Computed values

| Compound | Case | Theory | Remark | Result |
|---|---|---|---|---|
| a proton bound to N at the 180° domain wall on (10-10) in wurtzite AlN | the zigzag inversion boundary IDB*, charge +1, one defect per 93 Å² of wall, wall moving held flat | PBEsol on r2SCAN+rVV10 geometries | not checked against measurements; the defect partly reverses its neighbours; uncorrected for its images' field, which can attract the wall | barrier for the wall to step through the defect (easier direction) 2.252 eV; barrier for the wall to step through the defect (harder direction) 2.959 eV; highest overall climb for the wall to pass the defect (easier direction) 3.449 eV; highest overall climb for the wall to pass the defect (harder direction) 3.469 eV |
| wurtzite GaN with B replacing Ga at the 180° domain wall on (10-10) | zigzag inversion domain wall IDB*, defect charge 0, one defect in every 99 Å² of wall plane, wall held planar throughout its motion | r2SCAN+rVV10 | not checked against measurements | barrier for the wall to step through the defect (easier direction) 3.208 eV; barrier for the wall to step through the defect (harder direction) 3.211 eV; highest overall climb for the wall to pass the defect (easier direction) 3.614 eV; highest overall climb for the wall to pass the defect (harder direction) 3.614 eV; barrier for the same area of wall without the defect 3.439 eV |